{"formula": "half-Heusler LiMgSb", "sg": "F-43m", "xc": "HSE06", "calculated direct gap Eg^dir [eV]": 2.51}
{"formula": "Mg2SiB48C2", "sg": "C222, orthorhombic", "case": "start: r²SCAN", "xc": "GW (G0W0 from r2SCAN)", "calculated band gap [eV]": 2.4}
{"formula": "Sc2GaN3", "sg": "R3m, rhombohedral", "xc": "r²SCAN", "mass density [g cm⁻³]": 4.79, "energy above the lowest-energy combination of other phases [meV/atom]": 158, "cohesive energy Ec [eV/atom]": 5.72}
{"formula": "MnTiGeO6", "sg": "Pmn21, orthorhombic", "xc": "r2SCAN+U", "maximum on-site magnetic moment [Bohr magnetons]": 2.57, "spontaneous magnetization [T]": 0.00, "ferromagnetic stabilization energy relative to the lowest competing magnetic order [meV per magnetic atom]": -13}
{"formula": "FeTi3N2", "sg": "P63/mmc, hexagonal", "case": "double counting: following, bands: pbesol, kelvin: 600", "xc": "PBEsol+DMFT at 600 K, paramagnetic", "Eg (DMFT, paramagnetic) [eV]": 0.0}
{"formula": "Ca3Co5Al2Si5", "sg": "Imm2, orthorhombic", "xc": "r²SCAN", "mass density [g cm⁻³]": 4.32, "energy above the lowest-energy combination of other phases [meV/atom]": 177, "cohesive energy Ec [eV/atom]": 4.41, "total density of states (TDOS) at EF [per eV per atom]": 0.47}
{"formula": "Cu2ZnSnO4", "sg": "Pbcn, orthorhombic", "xc": "r2SCAN+rVV10", "mass density [g cm⁻³]": 6.36, "energy above the lowest-energy combination of other phases [meV/atom]": 48, "cohesive energy Ec [eV/atom]": 4.40}
{"formula": "MgNbSe3", "sg": "P-1, triclinic", "xc": "r2SCAN+rVV10", "net magnetic moment μ [μB per atom]": 0.0}
{"formula": "Cu2HfO4", "sg": "R-3m, rhombohedral", "xc": "r²SCAN", "mass density [g cm⁻³]": 6.91, "energy above the lowest-energy combination of other phases [meV/atom]": 321, "cohesive energy Ec [eV/atom]": 5.39, "total density of states (TDOS) at EF [per eV per atom]": 0.63}
{"formula": "vanadium(II) phosphate (V3(PO4)2)", "sg": "C2/m, monoclinic", "xc": "r²SCAN", "formation energy per atom [eV/atom]": -2.4}
{"formula": "ZnGa2HfS6", "sg": "P1", "xc": "r2SCAN+rVV10", "net magnetic moment μ [μB per atom]": 0.0}
{"formula": "Ge2Si3Se5", "sg": "C2", "xc": "r2SCAN+rVV10", "net magnetic moment μ [μB per atom]": 0.0}
{"formula": "IrSiO4", "sg": "Pmma", "xc": "r²SCAN", "remark": "the magnetic order is undecided", "net magnetic moment μ [μB per atom]": 0.0}
{"formula": "NiHfSe4", "sg": "Pnma, orthorhombic", "xc": "r2SCAN+rVV10", "net magnetic moment μ [μB per atom]": 0.0}
{"formula": "MgCdO2", "sg": "I41/amd, tetragonal", "xc": "HSE06", "calculated direct gap Eg^dir [eV]": 3.49}
{"formula": "Fe2O(PO4)", "sg": "I41/amd, tetragonal", "xc": "r2SCAN+U", "mass density [g cm⁻³]": 4.11, "energy above the lowest-energy combination of other phases [meV/atom]": 4, "experimental value": "Fe2O(PO4) (α, Pnma): density = 4.039 g/cm³ (single crystal)"}